crystal  space group  functional  volume per atom [Å³/atom]
Al2Pt2Y  P4/nmm, tetragonal  GGA-PBE  18